First-principles data

At the HSE06 on r2SCAN geometries level, an O atom (bonded to 3 Ga; 3.37 Å from the defect) at an O vacancy holding two H (charge +2; as one H on metal and a hydroxyl; the missing O was bonded to 1 Ga and 3 Zn; nearest metals Ga at 1.9 Å, Zn at 1.9 Å, Zn at 2.1 Å, Zn at 2.8 Å and Zn at 3.3 Å) in gallium zinc oxide (amorphous, 1 Ga per 2 Zn) (remark: such values missed their lab check; a learned potential made the glass) shows an electric quadrupole coupling constant C_Q of the O-17 nucleus of 5.42 MHz.

According to LAK on r2SCAN geometries, an O atom (of a hydroxyl; neighbours Ga at 1.97 Å (which has 4 O), In at 2.14 Å (5 O), Zn at 2.47 Å (4 O); H at 0.981 Å; 0.98 Å from the defect) at interstitial H (charge +1; as a hydroxyl; nearest metals Ga at 2.4 Å, In at 2.7 Å, Zn at 2.9 Å, In at 2.9 Å and Zn at 3.2 Å) in low-density non-crystalline InGaZnO4 (mass density 4.75 g/cm³) (remark: such values missed their lab check; a learned potential made the glass; the sign means little, as η is near 1) has an electric quadrupole coupling constant C_Q of the O-17 nucleus of 6.24 MHz and a quadrupolar asymmetry of 0.94.